Task: estimate the optB88-vdW result for Pd₂Pt₂Al [C2/m] (remark: doubtful: it includes the strain energy of another functional's geometry).
Answer: formation energy from the elements -0.48 eV per atom

Q: What does PBEsol give for Cd₂HgSnS₄ [Pmm2]?
A: The calculated Eg (direct) is 1.102 eV.